Compound	System	Functional	Remark	Result
Ta_5 cluster on the clean GaN(10-10) surface	most stable cluster geometry obtained, surface reaction not included	rev-vdW-DF2	the same calculation in r2SCAN+rVV10 missed its lab check; the intact adatom is only metastable; a larger cell may hold a lower, longer shape; rests on an intact structure that is metastable against reacting with the surface	binding energy per atom against isolated adatoms (positive if bound) 0.29 eV; energy to detach one atom as an isolated adatom 0.42 eV
Ti2 cluster on H-terminated Si(111) (one H per top Si atom)	lowest-energy configuration found, surface reaction allowed	PBEsol	the same calculation in r2SCAN+rVV10 missed its lab check; it reacts with the surface, and a lower structure may well be missing	binding energy per atom against isolated adatoms (positive if bound) 0.41 eV
Mn_6/ZnO(10-10) (wurtzite, bare surface)	most stable cluster geometry obtained, surface reaction not included	rev-vdW-DF2	the same calculation in r2SCAN+rVV10 missed its lab check; the intact adatom is only metastable; a larger cell may hold a lower, longer shape	binding energy per atom against isolated adatoms (positive if bound) 0.13 eV; energy to detach one atom as an isolated adatom 0.14 eV
Sb_3 on single-layer MoTe$_{2}$	most stable cluster geometry obtained, surface reaction not included	rev-vdW-DF2	the same calculation in r2SCAN+rVV10 missed its lab check; a cluster changed between flat and heaped in this method	binding energy per atom against isolated adatoms (positive if bound) 1.57 eV; energy to detach one atom as an isolated adatom 2.15 eV; binding energy per atom against free atoms (positive if bound) 2.14 eV
a 6-atom Fe cluster on bare TaC(100)	lowest form found, unreacted with the surface	RPBE	the same calculation in r2SCAN+rVV10 missed its lab check; a larger cell may hold a lower, longer shape	binding energy per atom against isolated adatoms (positive if bound) 0.80 eV; energy to detach one atom as an isolated adatom 0.74 eV; energy per atom relative to the bulk metal 0.86 eV; binding energy per atom against free atoms (positive if bound) 3.41 eV; energy to split into adsorbed clusters of 4 and 2 atoms 0.77 eV; energy to split into adsorbed clusters of 3 and 3 atoms 1.28 eV
3-atom Nb cluster on θ-TaN(0001) with a full layer of NH in the sites of the next N	most stable cluster geometry obtained, surface reaction not included	RPBE	the same calculation in r2SCAN+rVV10 missed its lab check; rests on an intact structure that is metastable against reacting with the surface; an idealized termination	binding energy per atom against isolated adatoms (positive if bound) -0.33 eV; energy to detach one atom as an isolated adatom -0.49 eV; energy per atom relative to the bulk metal 2.30 eV; binding energy per atom against free atoms (positive if bound) 4.08 eV
Mn_6/β-Si$_{3}$N$_{4}$(10-10), NH$_{2}$ density 4.5 nm⁻², NH density 4.5 nm⁻²	most stable cluster geometry obtained, surface reaction not included	r2SCAN+rVV10	this method missed its lab check; its magnetic state differs between methods	binding energy per atom against isolated adatoms (positive if bound) 1.17 eV; energy to detach one atom as an isolated adatom 1.89 eV; binding energy per atom against free atoms (positive if bound) 1.83 eV; energy to split into adsorbed clusters of 3 and 3 atoms 3.01 eV
Ta_2 cluster on TiN(111) with F at 100% of the next-layer N sites	lowest-energy configuration found, surface reaction allowed	RPBE	the same calculation in r2SCAN+rVV10 missed its lab check; it reacts with the surface, and a lower structure may well be missing; an idealized termination	binding energy per atom against isolated adatoms (positive if bound) 0.72 eV; energy per atom relative to the bulk metal 2.36 eV; binding energy per atom against free atoms (positive if bound) 5.11 eV